First-principles data

Within r²SCAN, YPt2Al (P63/mmc) is found to have a bulk modulus B0 of 137 GPa.
Within r2SCAN+rVV10, Mg3In2Se6 (R-3m) is found to have a bulk modulus B0 of 40 GPa.
Hf6Ni16Si7 (Fm-3m) was studied in r²SCAN, where its bulk modulus B0 equals 215 GPa.
Mo3Cu2Se4 (P-1) was studied in r²SCAN, where its bulk modulus B0 equals 53 GPa.
Within r²SCAN, BiCdSb (P1) is found to have a bulk modulus B0 of 27 GPa.
Within r²SCAN, Cd3Rh2Mg3 (R3m) is found to have a bulk modulus B0 of 94 GPa.
Within r2SCAN+rVV10, CaSb2O6 (P42/mnm) is found to have a bulk modulus B0 of 177 GPa.
Li2Sr2HfSe5 (C2/m) was studied in r²SCAN, where its bulk modulus B0 equals 43 GPa.
Pd3Pb2P (Cmc21) was studied in r²SCAN, where its bulk modulus B0 equals 100 GPa.
Within r2SCAN+rVV10, SO3 (P21/c) is found to have a bulk modulus B0 of 17 GPa.
Within r²SCAN, Au3Rh3Sc2 (Pmmm) is found to have a bulk modulus B0 of 173 GPa.
Rb2CeTe3O12 (R-3m) was studied in r²SCAN, where its bulk modulus B0 equals 92 GPa.